Within r2SCAN meta-GGA, hexagonal YHfPt$_{4}$Ga$_{2}$ (space group P$\bar{6}$m2) is found to have a volume-normalised absorption cross-section of a small spherical particle in water over 400–700 nm of 17 μm²/μm³ and a volume-normalised absorption cross-section of a small spherical particle in water over 700–1350 nm of 6.2 μm²/μm³. ZnGaCr4Se8 (space group F-43m) was studied in r2SCAN meta-GGA, where its zinc 3d density of states at the Fermi energy per eV per zinc atom equals 0.004, its gallium 4s density of states at the Fermi energy per eV per gallium atom equals 0.33, its gallium 4p density of states at the Fermi energy per eV per gallium atom equals 0.15, its chromium 3d density of states at the Fermi energy per eV per chromium atom equals 0.74 and its selenium 4p density of states at the Fermi energy per eV per selenium atom equals 0.14. Within r2SCAN meta-GGA, Ca2Ni3AlP4 (space group P-4m2) is found to have a computed energy band gap of 0.0 eV. Within r2SCAN meta-GGA, rhombohedral La$_{3}$MgIr$_{8}$ (space group R3m) is found to have a density of 14.8 g/cm^3. Within r2SCAN meta-GGA, tetragonal YNbAsO (space group P4/nmm) is found to have a net spin moment of 0.0 μ_B/atom. MgZn3 (space group Pmmn) was studied in r2SCAN meta-GGA, where its zinc 3d density of states at the Fermi energy per eV per zinc atom equals 0.005. tetragonal Sc$_{4}$RuZn$_{3}$ (space group P4/mmm) was studied in r2SCAN meta-GGA, where its ρ × λ (worst axis) equals 12.1 ×10⁻¹⁶ Ω m². tetragonal VRh$_{3}$Pt$_{12}$ (space group P4/mmm) was studied in r2SCAN meta-GGA, where its vanadium 3d density of states at the Fermi energy per eV per vanadium atom equals 1.58, its rhodium 4d density of states at the Fermi energy per eV per rhodium atom equals 1.89 and its platinum 5d density of states at the Fermi energy per eV per platinum atom equals 1.13. Within r2SCAN meta-GGA, hexagonal Nb$_{2}$Fe$_{3}$Rh (space group P6$_{3}$/mmc) is found to have a bare conduction-electron plasma energy E$_{p}$ of 2.33 eV, a smallest principal Drude plasma energy ħω_p of 1.87 eV, a lowest bulk plasmon energy of 9.68 eV, a Q$_{LSP}$ (−ε′/ε″) at 633 nm of 0.11, a total solar absorptance of an opaque surface of 35 % and a visible light transmittance of a 10 nm film of 16 %. Within r2SCAN+U, Ac2MnScO6 (space group P4/mmm) is found to have a wavelength at the reflectance minimum of 740 nm and a reflectance at the dip minimum of 7 %. orthorhombic W$_{2}$Ir$_{3}$B$_{5}$ (space group Imm2) was studied in r2SCAN meta-GGA, where its ε′(633 nm) equals 3.6 and its dielectric loss factor ε″ at 633 nm wavelength equals 23. rhombohedral AuSbTe$_{2}$ (space group R$\bar{3}$m) was studied in r2SCAN+rVV10, where its imaginary dielectric function ε$_{2}$ (interband only) at 3 eV equals 6.6 and its imaginary dielectric function ε$_{2}$ (interband only) at 5 eV equals 2.4. Within r2SCAN+rVV10, monoclinic C$_{6}$H$_{13}$O$_{3}$P (space group P2$_{1}$/m) is found to have a pressure coefficient of the band gap dE_g/dP of 71.5 meV/GPa, a computed bandgap volume deformation potential α$_{V}$ of -0.96 eV, a computed dE_g^dir/d ln V of -1.72 eV and a K of 13.4 GPa. tetragonal Rb$_{2}$PoBr$_{6}$ (space group I4/m) was studied in r2SCAN+rVV10 shifted to the HSE06 gap, where its long-wavelength refractive index equals 2.10, its ion-clamped dielectric constant equals 4.43, its n(589 nm) equals 2.24, its long-wavelength birefringence equals 0.010, its 589 nm birefringence equals 0.016 and its Abbe's number equals 10. NaCl-type GdP was studied in r2SCAN meta-GGA, where its largest sphere-integrated spin magnetic moment equals 7.02 μ_B. Within r2SCAN+rVV10, C18H14N8 (space group P21/c) is found to have an avg. Bader charge (C) of 0.36 e, an avg. Bader charge (H) of 0.31 e and an avg. Bader charge (N) of -1.34 e. Within r2SCAN+rVV10, monoclinic Na$_{3}$Np$_{2}$PuSe$_{6}$ (space group C2/m) is found to have an effective electron mass in the b direction of 2.4 mₑ, an electron mass 7° off the a-axis of 4.7 mₑ and an electron m* at 7° relative to the a–b plane normal of 25 mₑ. Within r2SCAN meta-GGA, hexagonal Ta$_{2}$AlB$_{6}$ (space group P6/mmm) is found to have a ρ × λ (worst axis) of 10.7 ×10⁻¹⁶ Ω m². Within r2SCAN shifted to the HSE06 gap, monoclinic Na$_{3}$TmBi$_{2}$S$_{6}$ (space group C2/m) (remark: 4f levels left out) is found to have a photon energy at which the direct absorption coefficient reaches 1 μm⁻¹ of 3.29 eV, a computed absorption onset relative to the band gap of 0.57 eV, a photon energy at which the direct absorption coefficient reaches 10 μm⁻¹ of 3.38 eV, a coefficient of direct absorption for 589 nm light of 0.00 per μm and a theoretical maximum power conversion efficiency of a 0.5 μm thick solar cell from direct absorption of 2.3 %. Within r2SCAN+rVV10, monoclinic MnNbSe$_{4}$ (space group P2/m) is found to have an occupation n_3d per Mn atom of 5.3, a Mn 3d-band center vs. E$_{F}$ (occupied states) of -3.57 eV, an occupation n_4d per Nb atom of 3.9, an occupation n_4p per Se atom of 4.4 and a Se 4p-band center vs. E$_{F}$ (occupied states) of -3.18 eV. tetragonal Ag$_{5}$ZnSb (space group P4/mmm) was studied in r2SCAN meta-GGA, where its silver 4d density of states at the Fermi energy per eV per silver atom equals 0.058, its zinc 3d density of states at the Fermi energy per eV per zinc atom equals 0.003, its antimony 5s density of states at the Fermi energy per eV per antimony atom equals 0.040 and its antimony 5p density of states at the Fermi energy per eV per antimony atom equals 0.88. Within r2SCAN meta-GGA, orthorhombic Mg$_{3}$Zr$_{2}$Ga$_{3}$ (space group Pmmm) is found to have a CIELAB lightness of 78, an a* value of -2, a color parameter b* of 0.00 and a CIELAB chroma C* of 2. triclinic MnSO$_{4}$ (space group P$\bar{1}$) was studied in r2SCAN+U, where its occupation n_3d per Mn atom equals 5.1, its centre of gravity of the occupied Mn 3d states with respect to the top of the valence band equals -2.78 eV, its occupation n_3p per S atom equals 1.2, its centre of gravity of the occupied S 3p states with respect to the top of the valence band equals -7.42 eV, its occupation n_2p per O atom equals 4.9 and its centre of gravity of the occupied O 2p states with respect to the top of the valence band equals -4.18 eV. Within r2SCAN+U, Bi2NiMnO6 (space group R3) is found to have a hull distance of 17 meV atom⁻¹, a density of 8.80 g/cm^3 and an E$_{form}$ (SOC) of -1.400 eV atom⁻¹.